Task: estimate the BLYP result for Nb4AsP3 [C2].
Answer: average volume per atom 17 Å^3/atom

Q: What does PBEsol+U give for TiIr3O8 [C2/m, #12] (+3.6% uniaxial strain along [010], other dimensions held)?
A: The electronic density of states near the Fermi level (within about 0.4 eV) is 0.438 states/eV per atom.